{"compound": "CHCCHCO adsorbed on Rh(111)", "method": "RPBE//rev-vdW-DF2", "remark": "the same calculation in rev-vdW-DF2 missed its lab check", "adsorption energy E_ads (negative = bound) [eV]": -2.60, "formation energy w.r.t. CH4(g) + H2O(g) + H2(g) [eV]": 6.21}
{"compound": "(101)-oriented alpha-cristobalite SiO2 with 4.9 Q3 Si-OH surface sites per nm²", "system": "band of the Si-O stretch of OH bonded to Hf and Si (mixed with the motion of the slab's own bonds; one mode per cell) at the reacting site before the step O-HfCl3* + N2H4 → O-HfCl2(NHNH2)* + HCl (earlier: HfCl4 binds at O-H and loses Cl as HCl), supercell cross-section 1.6 nm²", "method": "r2SCAN+rVV10", "average interatomic distance in the bonds that stretch [Å]": 1.675, "axial component of the bond's Cartesian interatomic force constant [eV/Å²]": 18.7}
{"compound": "Al2CoY", "space_group": "Cmcm", "system": "DFT-r2SCAN optimised structure, a0 < c0 < b0", "method": "r²SCAN", "ρ₀λ product along a (constant mean free path approximation) [×10⁻¹⁶ Ω m²]": 10.6, "ρλ along the b axis at constant λ [×10⁻¹⁶ Ω m²]": 19.8, "c-axis ρ₀λ figure of merit in the constant-mean-free-path approximation [×10⁻¹⁶ Ω m²]": 12.8, "resistivity times electron mean free path (same λ for all states, from the directional mean of the conductivity) [×10⁻¹⁶ Ω m²]": 13.4}
{"compound": "clean monoclinic ZrO2(-111) surface", "system": "F atom (in F3Si; bonded to Si; one of 2 alike) of reacted SiF4 (split into F3Si (on O and Zr) and F (on Zr)), adsorbate coverage of 0.75 per nm²", "method": "HSE06 ΔSCF on r2SCAN+rVV10 geometries", "remark": "not checked against measurements; other products may be lower", "F 1s XPS chemical shift referenced to the F atom bonded to Si in the free SiF4 molecule [eV]": -2.00}